- YRu4Sn6 (space group I-42m), (101) surface, ending in Ru over Sn: r2SCAN meta-GGA mean surface energy 1.53 J/m², mean tensile surface stress averaged over directions 0.1 N/m
- Sc4Mg3Ga(101) (space group P4/mmm), top layer Mg, then Sc and Mg and, on the other side, top layer Sc, then Mg: r2SCAN meta-GGA mean surface energy 1.26 J/m², mean tensile surface stress averaged over directions 1.3 N/m
- LaPd4Sb(001) (space group Cmmm), top layer LaPd2, then Pd2Sb and, on the other side, top layer Pd2Sb, then LaPd2: r2SCAN meta-GGA mean surface energy 1.21 J/m², mean tensile surface stress averaged over directions 1.5 N/m
- Cu2ZnSnTe3Se(110) (space group Cm), top layer half a layer of Te, then Zn and, on the other side, top layer half a layer of Te, then Cu: r2SCAN+rVV10 mean surface energy 0.63 J/m², mean tensile surface stress averaged over directions 0.5 N/m